formula  symmetry  theory  result
Ca1 Fe2 Np1 O6  P1  r2SCAN+U  Vzz at the Ca nucleus -1.35 ×10²¹ V/m²; EFG asymmetry parameter η at the Ca site 0.93; absolute value of the nuclear quadrupole coupling constant of calcium 1.33 MHz; maximum calcium nuclear quadrupole resonance (NQR) frequency 0.260 MHz
Al6 Mn6 Zr1  Imm2  r²SCAN  free-carrier plasma frequency 1.71 eV; RMS Fermi velocity 2.16 ×10⁵ m/s; ρ0λ product 39.3 ×10⁻¹⁶ Ω m²; smallest principal plasma frequency 1.47 eV; max. plasma freq. 1.97 eV; resistivity scaling figure of merit ρλ for the best axis 31.3 ×10⁻¹⁶ Ω m²
Cr2 Ga1 Mn1 N1  Pmm2  r²SCAN  dNN(Cr–N) 1.97 angstrom; dNN(Mn–N) 1.98 angstrom; dNN(Cr–Ga) 2.67 angstrom
As1 Fe2 Te3  Pm  r²SCAN  C11 160 GPa; C12 53.9 GPa; C13 37.9 GPa; C22 131 GPa; C23 21.1 GPa; C33 223 GPa
Cu1 Ga4 Pd1  I4/mcm  r²SCAN  computed bandgap energy 0.0 eV
Br5 La1 Ra1  C2/c  HSE  computed Eg (direct) 4.52 eV; computed band-gap energy (incl. SOC) 4.43 eV; computed SOC-corrected minimum direct gap 4.43 eV
vanadium pentafluoride  Pnma  r2SCAN+rVV10  number of electrons in occupied 3d states per V atom 2.6; centre of gravity of the occupied V 3d states with respect to the top of the valence band -3.38 eV; number of electrons in occupied 2p states per F atom 5.4; centre of gravity of the occupied F 2p states with respect to the top of the valence band -1.80 eV
Ac3 Mg2 O9 V1  P-3m1  r²SCAN  absolute value of the nuclear quadrupole coupling constant of vanadium 0.632 MHz; maximum vanadium nuclear quadrupole resonance (NQR) frequency 0.135 MHz